Computed values

We ran r²SCAN on tetragonal Ni (nickel) (space group I4/mmm) and found that its formation energy is 0.09 eV per atom.